Simulation summary

Measurements on CrSi2 (P6222) find a band gap of 0.3 eV (approximate value). We ran r2SCAN on C40 CrSi₂ in P6₂22 and found that its calculated band gap is 0.6 eV.